The complex formed by the O interstitial and a vacant Si site (O_i–Va_Si) in 4H-SiC (P6_3mc) (4H polytype, charge -1, spin 1/2, on the hexagonal site of Si, about Cs symmetry, nucleus: C with 4 Si at 1.88 to 1.90 Å, 2.87 Å from the atom with the most spin) was studied in r²SCAN on HSE06 geometries (remark: in a test radical the isotropic part was over 25% off the all-electron value), where its isotropic ¹³C hyperfine coupling constant equals 13.9 MHz and its dipolar ¹³C hyperfine coupling constant T (A∥ = a_iso + 2T) equals 2.87 MHz.